Computed values

crystal	method	remark	fragmentation energy at 0 K [eV]
gas-phase dissociation Sc(OH)(OEt)2⁺ → Sc(OH)(OEt) + OEt⁺ (rearranged)	ωB97M-V//ωB97X-D3(BJ)	not checked against measurements	2.30
the gas-phase dissociation ZrCl(NMe2)⁺ → ZrCl + NMe2⁺ (rearranged)	ωB97M-V//ωB97X-D3(BJ)	not checked against measurements; a ground state's spin is unsure	3.59